Calculated properties

ScRhIrZn [Pmmm] by r²SCAN => volume 14.8 Å³ per atom
C12H14BrNO2 [P21] by r²SCAN+rVV10 => volume 9.4 Å³ per atom